Computed values

Sr-Ca-Zn-Ga compound SrCa3Zn6Ga2 in #160 by PBEsol → bulk modulus B 53 GPa
Y-Zn-Al compound YZn2Al2 in #139 by PET-OMat-S (machine-learned potential) → bulk modulus B 80 GPa
LaIrGaN in P4/nmm by HSE06 → bulk modulus B 140 GPa
Mn-Fe-Ni-Al compound Mn3Fe2NiAl6 in #65 by MACE-MPA-0 (machine-learned potential) → bulk modulus B 125 GPa
Li2CdSnTe4 in I-4 by PET-MAD-S 1.6+D3(BJ) (machine-learned potential) → bulk modulus B 27 GPa
Pt-In-Ga compound Pt10InGa in #12 by PBEsol → bulk modulus B 252 GPa
CuZn2AlTe4 (copper zinc aluminum telluride) in #121 by PET-OMat-S (machine-learned potential) → bulk modulus B 47 GPa
Al2NP in #156 by PBEsol → bulk modulus B 117 GPa
W-Mo-Ru-Co compound WMoRuCo in #25 by PBEsol → bulk modulus B 301 GPa
Ti2TaAu in Ama2 by PET-OMAD-S (machine-learned potential) → bulk modulus B 156 GPa
BaSr2CaSe4 in Cmmm by PET-OMat-S+D3(BJ) (machine-learned potential) → bulk modulus B 45 GPa
SnGeTe3 in #162 by LDA → bulk modulus B 34 GPa
Pt-Zn compound Pt7Zn in #225 by optB86b-vdW → bulk modulus B 250 GPa
PbAl2HfSe6 (lead aluminum hafnium selenide) in #148 by MACE-MPA-0+D3(BJ) (machine-learned potential) → bulk modulus B 42 GPa
TaAlB4 (tantalum aluminum boride) in #191 by HSE06 → bulk modulus B 240 GPa
InAl5Sb6 (indium aluminum antimonide) in #146 by r2SCAN → bulk modulus B 54 GPa